DFT results

We ran HSE06 hybrid DFT on Be on Si's site in 3C-SiC [F-43m] (3C polytype, charge 0, spin 1, about C2v symmetry, nucleus: Be with 2 C at 1.78 to 1.79 Å, part of the defect, 2.11 Å from the atom with the most spin) and found that its ⁹Be hyperfine tensor principal value of least absolute size is 4.00 MHz, its principal ⁹Be hyperfine coupling of middle magnitude is 4.23 MHz and its ⁹Be hyperfine eigenvalue with the largest magnitude is 6.72 MHz.